First-principles data

Crystal	Symmetry	System	Method	Remark	Result
gas-phase reaction BiH2(NHMe) → BiH2 + NHMe	-	-	r²SCAN-D4//PBE0-D3(BJ)	not checked against measurements	bond dissociation enthalpy at 298 K 170.4 kJ/mol
molecular O₂ at an interstitial site in a-In-Zn-O (In:Zn atomic ratio 1:1)	-	at the edge of a void, where it stays an S = 1 O₂ molecule at net charge 0, neither O attached to a metal atom	HISS	a learned potential made the glass; not checked against measurements, and a related check on crystals missed; one site in one model	effective correlation energy U -0.37 eV
HfBr₄ on p(2×1)-O/W(110), 0.5 ML O in threefold hollows	-	molecular adsorbate, areal density 0.88 nm⁻²	rev-vdW-DF2	partly dissociated, with a bond stretched by over 18%	shortest bond from adsorbate Hf to surface O 2.04 Å
aluminum	Fm3̄m	Cu on one Al site paired with F displaced from the center of a second, vacant Al site, 108-site cell, d_pair = 4.26 Å, site-to-site distance 2.82 Å, no host neighbors in common, CN(F–Al) = 3	PBEsol on rescaled r²SCAN geometries	the same calculation in r2SCAN missed its lab check on indium's pairs in Cu and Ag; takes r2SCAN's k-mesh correction, which is too large for this functional; may include binding to the vacancy beside F; may not be converged with the k-mesh	binding energy (positive if they attract) 0.041 eV
SiH₃CH₂CHCH₂_ads → SiH₂CH₂CHCH₂_ads + H_ads on silicon-terminated NiSi₂(111)	-	-	r²SCAN+rVV10//rev-vdW-DF2	not checked against measurements	reaction energy (each species adsorbed separately) -0.85 eV
[WF₅(H₂O)]⁰(aq)	-	S = 1/2 state in an octahedral environment	ωB97M-V/SMD//B3LYP-D4 with no outer waters	-	intrinsic atomic orbital charge on W 2.27 e; mean intrinsic atomic orbital charge per F ligand -0.51 e; intrinsic atomic orbital charge on the water ligand 0.28 e; intrinsic atomic orbital charge on the most positive H 0.470 e; spin population on W 0.86
pristine TiN(100)	-	ordered monolayer of the thiol C12H10S (R-SH → RS* + ½ H2, R = biphenyl-4-yl), 3.74 molecules per square nanometre, with 1 in the computational cell	rev-vdW-DF2	this kind of calculation missed its lab check; such changes were mostly too negative	change in work function on coating 0.82 eV
reaction Mo(CO)6* → Mo(CO)5* + CO* on Si-terminated tetragonal MoSi2(112) precovered with 15.7 Si per nm²	-	surface cell area 1.65 nm²	RPBE//rev-vdW-DF2	the surface itself rearranges; the layer rearranges into a lower form than its reference; the barrier may be far too high, as the path may not begin at the reactant's lowest pose; the search may have missed a lower arrangement of the layer; the layer is metastable; the barrier may be far too high, as the top wasn't joined to the reactant; no saddle, as the path falls straight to the products	energy of the proposed path's top above the adsorbed reactant 0.93 eV; energy of the proposed path's top above the separately adsorbed products 0.58 eV
the gas-phase dissociation MoO(NMe2)2 → MoO(NMe2) + NMe2	-	-	ωB97M-V//ωB97X-D3(BJ)	not checked against measurements	bond dissociation energy at 0 K 3.29 eV
gaseous Ir(hfac)(CO)2	-	hfac: hexafluoroacetylacetonate	ωB97M-V//PBE0-D3(BJ)	-	ground-state spin multiplicity 1
F_O in amorphous In-Ga-Zn-O (In:Ga:Zn = 4:1:1)	-	oxygen position formerly bound to one zinc (2.02 Å) and three indium atoms (2.16, 2.16, 2.39 Å)	HSE06 (relaxed in HSE06)	a learned potential made the glass; not checked against measurements; one site in one model	reaction energy of filling the O vacancy (negative if favourable) (from ½F2, charge 0 when empty and +1 when filled, Fermi level at the conduction band minimum) -4.76 eV; reaction energy of filling the O vacancy (negative if favourable) (from ½F2, charge +2 when empty and +1 when filled, Fermi level at the conduction band minimum) -4.42 eV
the aqueous cleavage of the Ge-Si bond of GeH2(OH)-SiH3 (a cluster model of SiGe) by water	-	3 further explicit waters, in pure water, direct path with no adduct	DLPNO-CCSD(T)/CBS//B3LYP-D4 plus ωB97M-V/SMD solvation	this method missed its lab check; ωB97M-V's barriers for Ge and SiGe are far above those from measured etch rates	Gibbs energy barrier at 25 °C (largest rise from the reactants or any minimum reached first) 182.3 kJ/mol; log10 of the Eyring rate per bond in s⁻¹ (25 °C, in pure water) -19.1
a 5-layer stack of MoS2 in AbA BcB CbC BcB AbA stacking	-	sites lettered from the bottom, anions in capitals	optB86b-vdW	not checked against measurements	calculated band gap 0.98 eV
ion-pair production in the gas phase (e + CH₂FCH=CH₂ → CHFCHCH₂⁺ + H⁻ + e)	-	parent molecule: 3-fluoropropene	ωB97M-V//ωB97X-D3(BJ)	not checked against measurements	thermochemical threshold energy at 0 K 10.56 eV
gas-phase dissociation Se(OH)(OMe)⁺ → Se(OMe)⁺ + OH	-	-	ωB97M-V//ωB97X-D3(BJ)	not checked against measurements	dissociation energy at 0 K 3.13 eV
the gas-phase dissociative electron attachment e⁻ + MnMe(CO)2 → Mn(CO)2 + CH3⁻	-	-	CCSD(T)//ωB97X-D3(BJ)	not checked against measurements; a large triples correction; spin-contaminated	thermochemical threshold energy at 0 K 2.18 eV
TS(PtCl₂(CO)₂ + SiH₂Cl₂ → Pt(SiHCl₂)Cl(CO)₂ + HCl, gas-phase silylation)	-	step 1 of the 2-step singlet mechanism	ωB97X-D3(BJ)	-	H-Cl distance (bond that the reaction forms) 2.81 Å; H-Cl Mayer bond order (bond that the reaction forms) 0.00
zirconium silicon telluride	P4/nmm	structure optimized with r2SCAN	LAK + Boltzmann transport with a constant relaxation time	the same calculation in r2SCAN missed its lab check on Hall coefficients for a constant mean free path; without dispersion, so weakly bound layers or chains may lie too far apart; so anisotropic that a polycrystal's value can lie far from the mean	ordinary weak-field Hall coefficient at 295 K (negative if electron-like) (field along a) -5.53 ×10⁻¹⁰ m³/C; ordinary weak-field Hall coefficient at 295 K (negative if electron-like) (field along c) 0.936 ×10⁻¹⁰ m³/C; ordinary weak-field Hall coefficient at 295 K (negative if electron-like) (averaged over directions) -3.38 ×10⁻¹⁰ m³/C
the reaction SiBrCl3* → SiBrCl2* + Cl* on Si-terminated Mo3Si(110)	-	-	harmonic transition-state theory on rev-vdW-DF2	this method missed its lab check on barriers; DFT didn't follow the whole path	log10 of the backward rate constant in s⁻¹ (300 °C, per site at unit coverages) -0.6; log10 of the reaction probability per collision from the gas (300 °C) -1.5
surface reaction hfac(ads) + N₂H₄(ads) → Hhfac(ads) + NH₂NH(ads) on Rh(111)	-	Hhfac: hexafluoroacetylacetone (enol), hfac: hexafluoroacetylacetonate	harmonic transition-state theory on RPBE//rev-vdW-DF2	the saddle has no imaginary mode on a rigid slab; a lower minimum lies just before the saddle	log10 of the forward rate constant in s⁻¹ (200 °C, per site at unit coverages) 12.0; log10 of the forward rate constant in s⁻¹ (300 °C, per site at unit coverages) 11.9; log10 of the forward rate constant in s⁻¹ (400 °C, per site at unit coverages) 11.8
[Ni(NH₃)₂(H₂O)₄]2+ = [Ni(NH₃)₂(OH)(H₂O)₃]+ + H+ (aqueous)	-	-	PBE0-D3(BJ)/SMD//B3LYP-D4 with no outer waters and a literature proton hydration energy	the same calculation in ωB97M-V/SMD missed its lab check; the method's mean absolute error on like measurements is 4.1 log units	pKa at 25 °C 14.1
Hf₂Ag	I4/mmm	structure optimized with r2SCAN	HSE06 + Boltzmann transport with a constant mean free path	the same calculation in r2SCAN missed its lab check	apparent carrier density from the size of the mean Hall coefficient at 295 K 1.29 ×10²² cm⁻³; Hall mobility at 295 K per nm of mean free path 2.23 cm²/(V s)
Mo-site Ti in amorphous MoN	-	site-averaged	PBEsol on r²SCAN geometries	not checked against measurements; a learned potential made the glass; sites were chosen for an easy hop of the host's atom	barrier to hop into a neighbouring Mo vacancy 1.02 eV
B-tantala	C2/c	oxygen-site phosphorus (PO), 8f position, CN = 2 (Ta), average neighbour distance 1.92 Å	DFT-HSE06	a lower state may be missing; not checked against measurements	highest stable charge 7 e; lowest stable charge -1 e